Compound  Method  Result
low-temperature lithium arsenate  r2SCAN  shear modulus of elasticity 41 GPa; modulus of elasticity in tension 103 GPa
(100)-oriented zircon-type hafnium silicate surface  r2SCAN+rVV10  specific surface energy 1.4 J m-2